harmonic transition-state theory on RPBE//rev-vdW-DF2 predicts that the reaction MoH(Cp)* → Mo(Cp)* + H* on Si-terminated tetragonal MoSi2(112) has a log10 of the forward rate coefficient in s⁻¹ at 200 °C of 12.6, a log10 of the forward rate coefficient in s⁻¹ at 300 °C of 12.8, a log10 of the forward rate coefficient in s⁻¹ at 400 °C of 12.8 and a log10 of the reverse rate coefficient in s⁻¹ per surface site at 300 °C, for unit coverages of the reacting species of 4.8.
r²SCAN+rVV10 gives the etch step (*Ge)2SiF2 + HF(g) → (*Ge)SiF3 + *GeH (HF breaking the Si-Ge back bond; once the site has reacted with 1 F2; Ge in place of three of the site's Si neighbours) on Si(100)-(2×1) slab fully F-capped at the dimers, one F per dimer atom (1.18 nm^2 surface supercell) a zero-point correction to the activation barrier from the adsorbed state of -0.11 eV, a zero-point energy correction to the transition-state energy, relative to the separated reactants of -0.04 eV, a ZPE correction to E<sub>ads</sub> before reaction of 0.06 eV and a zero-point correction to ΔE<sub>r</sub>, infinitely separated reactants to product of 0.03 eV.
r2SCAN meta-GGA gives a Ga atom (bonded to 4 O; to 5 O without the defect; 2.96 Å from the defect) at an O vacancy holding one H (charge -1; as H on metal; the missing O was bonded to 2 In and 1 Ga; nearest metals Zn at 1.5 Å, In at 1.9 Å, Zn at 2.1 Å, Zn at 2.6 Å and Ga at 3.0 Å) in a-InGaZnO<sub>4</sub> cooled at a rate of 270 × 10¹² K/s (remark: not checked against measurements; a learned potential made the glass; metals trap two of the electrons, and in HSE06 such forms are almost never as stable as charge +1; includes a lasting rearrangement of the glass; without the cell's charged background, about 0.2 eV higher per unit of positive charge; with the core hole its sign may differ) an initial-state Ga 1s binding energy relative to the average for gallium in the defect-free film of -0.14 eV and a Ga 1s binding energy shift without final-state effects, relative to the same atom in the absence of the defect of 0.20 eV.
RPBE//rev-vdW-DF2 predicts that Ti(CH3)Cl adsorbed on Si-terminated C49-TiSi2(021) (axes a < c < b) (remark: the same calculation in rev-vdW-DF2 missed its lab check) has a formation energy (reference phases: Ti(s), CH<sub>4</sub>(g), HCl(g), H<sub>2</sub>(g)) of -1.41 eV.